PET-OMAD-S (machine-learned potential) predicts that Ba2InTe4 (P21/m) (+1% biaxial strain in the (001) plane) has a total energy per atom referenced to zero strain of 0.976 meV atom⁻¹ and an average in-plane normal stress (+ tensile, − compressive) of 0.423 GPa.
HSE06 predicts that Sr6TeS4Se (C2/m) (at 0.5 GPa) has a lattice parameter a of 7.569 Å, a lattice parameter b of 13.10 Å, a length of lattice vector c of 7.565 Å, a density of 4.051 g/cm^3, an average distance from each atom to its closest neighbor of 3.004 Å and a minimum first-shell distance around S of 2.965 Å.
r2SCAN+rVV10 predicts that Ge3Ga2Se3Te3 (No. 160) has a density of 5.933 g/cm^3, an average distance from each atom to its closest neighbor of 2.680 Å, a lattice parameter a of 3.906 Å, a length of lattice vector c of 62.11 Å and an average of the 6 shortest interatomic distances from the Ga site of 2.688 Å.
HSE06 gives TaRuCu3Pt (No. 9) (remark: doubtful: it includes the strain energy of another functional's geometry) an enthalpy of formation of -0.1 eV/atom.